{"compound": "RhPdAuSn", "space_group": "Pmmm", "method": "DFT-r2SCAN", "orbital-resolved DOS at EF for Rh 4d (eV⁻¹ per Rh atom)": 0.66, "orbital-resolved DOS at EF for Pd 4d (eV⁻¹ per Pd atom)": 0.20, "orbital-resolved DOS at EF for Au 5d (eV⁻¹ per Au atom)": 0.11, "orbital-resolved DOS at EF for Sn 5s (eV⁻¹ per Sn atom)": 0.040, "orbital-resolved DOS at EF for Sn 5p (eV⁻¹ per Sn atom)": 0.088}
{"compound": "ScTi2Se4", "space_group": "C2/m, no. 12", "method": "DFT-r2SCAN", "orbital-resolved DOS at EF for Sc 3d (eV⁻¹ per Sc atom)": 0.36, "orbital-resolved DOS at EF for Ti 3d (eV⁻¹ per Ti atom)": 0.79, "orbital-resolved DOS at EF for Se 4p (eV⁻¹ per Se atom)": 0.040}